Simulation summary

1. C<sub>6</sub>H<sub>14</sub>N<sub>8</sub>NiO<sub>2</sub> (space group P2<sub>1</sub>/c), under 2 GPa: r²SCANh calculated E<sub>g</sub>^dir 2.545 eV
2. Zn<sub>6</sub>SSe<sub>2</sub>Te<sub>3</sub> (space group Pmm2): r²SCANh calculated E<sub>g</sub>^dir 2.067 eV
3. 4H-zinc monoselenide, initial space group P63mc, form 2: MS2 calculated E<sub>g</sub>^dir 1.688 eV; vs experimental value: ZnSe (F-43m): band gap = 2.58 eV (298 K, direct)
4. YTeS (space group Cm): WC calculated E<sub>g</sub>^dir 1.117 eV
5. SiGe (space group P-6m2), -0.75% biaxial strain in the (10-10) plane: GW (G₀W₀@r²SCAN) calculated E<sub>g</sub>^dir 1.384 eV
6. zinc-blende indium mononitride, sheared by +2.25% between the [110] and [001] axes: HSE06 calculated E<sub>g</sub>^dir 0.488 eV, elastic strain energy 2.509 meV per atom, tangential stress 2.222 GPa; vs experimental value: unstrained InN (zincblende, F-43m): band gap = 0.61 eV (direct)
7. K2TlInSb2 (space group Cm): PBEsol (remark: doubtful: the gap is so narrow that the bands may be crossed or inverted) calculated E<sub>g</sub>^dir 0.361 eV
8. C2H6Cd (space group P21/c), at 0.5 GPa: M08-SO calculated E<sub>g</sub>^dir 6.825 eV
9. C2H2N2S (space group Pnma): HSE06+D3(BJ) calculated E<sub>g</sub>^dir 3.173 eV, hole effective mass (harmonic mean over directions) 3.300 m_0
10. zincblende magnesium selenide, sheared by +3.38% between the [001] and [110] axes: HISS+SOC calculated E<sub>g</sub>^dir 3.848 eV, hole effective mass (harmonic mean over directions) 0.555 m_0; vs experimental value: unstrained MgSe (zincblende, F-43m): band gap = 4.0 eV
11. Ga<sub>2</sub>SbPAs<sub>2</sub> (space group Imm2): AK13 calculated E<sub>g</sub>^dir 0.704 eV
12. calcium zinc selenide (CaZnSe<sub>2</sub>) (space group I-42d): LDA calculated E<sub>g</sub>^dir 1.532 eV